Computed values

Calculations on Au2 Cd1 I4 (I4$_{1}$/a) with r2SCAN+rVV10 yield a magnetic moment per atom of 0.00 μ_B/atom. With r2SCAN+rVV10, we obtain for Ba3 Bi1 N1 (P6$_{3}$/mmc) a magnetic moment per atom of 0.00 μ_B/atom. With VASP (LDA), we obtain for Hg knocked out of InAs a minimum recoil energy for displacement of 6.45 eV, a minimum incident electron energy to displace an atom of 419 keV, a recombination barrier of 0.272 eV and a relaxation volume of the pair of -14.5 Å^3. With DFT-r2SCAN, we obtain for Mg2 Ru2 U1 (I4/mmm) a theoretical density of 8.95 g/cm^3, a ΔE vs. competing phases of 59 meV/atom, a cohesion energy of 4.50 eV atom⁻¹ and a total DOS at the Fermi energy of 0.63 per eV per atom.